vdW-DF-C09 gives strontium fluoride chloride (SrClF) (F-43m, No. 216) (remark: doubtful: the cell and its end members may not have kept one structure) an alloy formation enthalpy from the Fm-3m parent compounds SrF2 and SrCl2 of 200.7 meV atom⁻¹.